Within r2SCAN+rVV10 with HSE06 band edges, the BiPO4(0001)/Si(111) heterojunction is found to have a valence band lineup (film measured from the substrate) of -2.66 eV and a conduction band lineup (film measured from the substrate) of 1.31 eV.

Within r2SCAN+rVV10 with HSE06 band edges, the triclinic HfZrO4(101) [baddeleyite (-101)]/AuBr(001) heterojunction is found to have a valence band lineup (film measured from the substrate) of -1.15 eV and a conduction band lineup (film measured from the substrate) of 1.72 eV.

the Ga2Te5(121)/cubic CuI(100) heterojunction was studied in r2SCAN+rVV10 with HSE06 band edges, where its valence band lineup (film measured from the substrate) equals -0.769 eV and its conduction band lineup (film measured from the substrate) equals -1.83 eV.

Within r2SCAN+rVV10 with HSE06 band edges, the hexagonal BN(0001)/CuInS2(110) heterojunction, fit 2 is found to have a valence band lineup (film measured from the substrate) of -1.44 eV and a conduction band lineup (film measured from the substrate) of 2.89 eV.

I4/mmm Bi2O2Te(101) on P-3m1 La2O3(0001), fit 2 was studied in r2SCAN+rVV10 with HSE06 band edges, where its valence band lineup (film measured from the substrate) equals 1.66 eV and its conduction band lineup (film measured from the substrate) equals -3.41 eV.

the BaGeO3(001)/GaGeTe(0001) heterojunction was studied in r2SCAN+rVV10 with HSE06 band edges, where its valence band lineup (film measured from the substrate) equals -2.22 eV and its conduction band lineup (film measured from the substrate) equals 2.48 eV.

Within r2SCAN+rVV10 with HSE06 band edges, Cmce Ba2PdF6(100) on Fd-3m Si(100) is found to have a valence band lineup (film measured from the substrate) of -2.50 eV and a conduction band lineup (film measured from the substrate) of 0.407 eV.

the BaZnOS(010)/hexagonal ZnS(10-10) [4H polytype] heterojunction was studied in r2SCAN+rVV10 with HSE06 band edges, where its valence band lineup (film measured from the substrate) equals -0.423 eV and its conduction band lineup (film measured from the substrate) equals -0.486 eV.

the RuAs2(010)/Mg3Nb6O11(0001) heterojunction was studied in r2SCAN+rVV10 with HSE06 band edges, where its valence band lineup (film measured from the substrate) equals -0.439 eV and its conduction band lineup (film measured from the substrate) equals -0.623 eV.

Within r2SCAN+rVV10 with HSE06 band edges, the PbSe(110)/GeS(001) heterojunction, fit 3 is found to have a valence band lineup (film measured from the substrate) of -0.159 eV and a conduction band lineup (film measured from the substrate) of -1.54 eV.

the CsBr(110)/SiO2(101) [I-42d] heterojunction, fit 3 was studied in r2SCAN+rVV10 with HSE06 band edges, where its valence band lineup (film measured from the substrate) equals 3.85 eV and its conduction band lineup (film measured from the substrate) equals 1.59 eV.

the CdCN2(11-20)/YScO3(001) heterojunction was studied in r2SCAN+rVV10 with HSE06 band edges, where its valence band lineup (film measured from the substrate) equals 0.637 eV and its conduction band lineup (film measured from the substrate) equals -2.07 eV.